{"compound": "electron-impact cracking of AlF(NH2)2 gas to Al(NH2)2⁺ + F + 2e⁻", "method": "PBE0-D3(BJ)//ωB97X-D3(BJ)", "remark": "not checked against measurements", "thermochemical threshold at 0 K [eV]": 13.32}
{"compound": "amorphous HfO2 on amorphous InGa3Zn2O8", "system": "Hf atom (bonded to 5 O at 1.97 to 2.18 Å; 4.4 Å into the amorphous HfO2 from the interface) in a stack", "method": "HSE06 ΔSCF", "remark": "atoms' shifts narrowly missed their lab check; one small model of the interface; the frozen core made Hf's shifts 21% too large in test molecules", "Hf 4f chemical shift from the average binding energy in the bulk-like region of the amorphous HfO2 [eV]": -0.12}
{"compound": "scission of surface-bound HCOOH into surface-bound HCO and OH on Mo(111)", "method": "harmonic transition-state theory on r²SCAN+rVV10//rev-vdW-DF2", "remark": "the same calculation in rev-vdW-DF2 missed its lab check on barriers", "log₁₀ of the forward rate constant kf (s⁻¹) at 200 °C": 12.1, "log₁₀ of the forward rate constant kf (s⁻¹) at 300 °C": 12.3, "log₁₀ of the forward rate constant kf (s⁻¹) at 400 °C": 12.4, "log10(k_rev/s⁻¹) at 300 °C, per site at unit coverages": 3.7, "log10 of the reactive sticking coefficient at 300 °C": 0.0}
{"compound": "interstitial Mg in low-density vitreous SiO2", "system": "average of the lowest-energy sites of the cells", "method": "HSE06 on r²SCAN geometries", "remark": "not checked against measurements; the glass is a bond-switching model", "(+2/0) CTL above the VBM [eV]": 4.14}
{"compound": "gaseous CuCl2", "system": "name: copper dichloride", "method": "CCSD(T)//ωB97X-D3(BJ)", "remark": "not checked against measurements", "ionization energy (adiabatic, cation rearranged) [eV]": 10.46, "EA_vert [eV]": 4.35, "electron affinity E(optimized neutral) − E(optimized anion) [eV]": 4.38, "anion VDE [eV]": 4.55}
{"compound": "Ir", "space_group": "Fm-3m", "system": "C migration by the interstitial mechanism", "method": "RPBE + harmonic transition-state theory on rescaled r²SCAN geometries and vibrations", "remark": "the same calculation in r2SCAN missed its lab check on diffusivities", "log₁₀[D(100 °C)/(m² s⁻¹)]": -26.5, "log₁₀[D(400 °C)/(m² s⁻¹)]": -17.4, "log₁₀[D(800 °C)/(m² s⁻¹)]": -13.2, "activation energy for diffusion from the Arrhenius slope at 400 °C [eV]": 1.51, "log₁₀[D₀/(m² s⁻¹)] at 400 °C": -6.2}
{"compound": "Sr-site-substituted SrHfO3 in the perovskite structure (4 Ba per 8 f.u.)", "system": "one quasi-random cell, stress-free, space group Pmm2", "method": "GGA-PBEsol", "remark": "not checked against measurements", "lowest zone-centre optical mode frequency (40-atom cell, LO–TO splitting neglected) [cm⁻¹]": 37, "highest optical phonon frequency at q = 0 (40-atom cell, no non-analytical correction) [cm⁻¹]": 816}
{"compound": "amorphous InGaZnO4 with a low mass density of 5.53 g cm⁻³", "system": "O atom (bonded to 3 In and 1 Zn; to 2 In and 1 Zn without the defect; 3.91 Å from the defect) at an O vacancy (charge 0; the missing O was bonded to 3 In and 1 Ga; nearest metals In at 1.5 Å, Ga at 1.8 Å, In at 2.6 Å, In at 2.7 Å and Ga at 3.2 Å)", "method": "HSE06 on r²SCAN geometries", "remark": "such values missed their lab check; a learned potential made the glass; includes a lasting rearrangement of the glass", "nuclear quadrupole coupling constant C_Q of ¹⁷O [MHz]": -2.67}
{"compound": "hexagonal gallium nitride", "system": "(H_i + As_N) complex, charge -1, atom: As with 4 Ga at 2.26 to 2.30 Å, part of the defect", "method": "PBEsol ΔSCF on r²SCAN geometries", "remark": "such values missed their lab check", "ΔEB(As 3d) relative to As_Ga (q = +2) [eV]": -5.13}
{"compound": "a single O adatom on Ru(0001)", "method": "transition-state theory on PBEsol with r²SCAN+rVV10's prefactor", "remark": "the same calculation in r2SCAN+rVV10 missed its lab check on barriers", "per-path rate constant for hopping in the lowest-barrier direction at 25 °C [s⁻¹]": 7.1, "per-path rate constant for hopping in the lowest-barrier direction at 100 °C [s⁻¹]": 2000, "per-path rate constant for hopping in the lowest-barrier direction at 250 °C [s⁻¹]": 1.2e+06, "per-path rate constant for hopping in the lowest-barrier direction at 400 °C [s⁻¹]": 4.3e+07}
{"compound": "initially bare Si0.5Ge0.5(100), with buckled dimers (p(2×2)), after adsorbing 0.8 HF per nm²", "system": "removal of one surface atom as SiF(g), 1.23 nm² supercell", "method": "RPBE//r²SCAN+rVV10", "remark": "not checked against measurements; an upper bound; one random arrangement of the alloy", "energy required for removal at the least strongly held site found, any ligands being taken from the surface [eV]": 4.56}
{"compound": "free pair of neutral zinc and tellurium atoms", "system": "lowest state found, E(AB) − E(A) − E(B)", "method": "scalar-relativistic Hartree-Fock", "remark": "not checked against measurements", "interaction potential at an internuclear distance of 1.3 Å [eV]": 43.61, "interaction potential at an internuclear distance of 1.4 Å [eV]": 28.63, "interaction potential at an internuclear distance of 1.5 Å [eV]": 18.87, "interaction potential at an internuclear distance of 1.6 Å [eV]": 12.39, "interaction potential at an internuclear distance of 1.8 Å [eV]": 5.105, "interaction potential at an internuclear distance of 2 Å [eV]": 1.900}